Computed values

formula; symmetry; method; heat of formation [eV atom⁻¹]
BeW3N6; Pm; r2SCAN; -0.6
LiMg2In; Fm-3m; r2SCAN; -0.2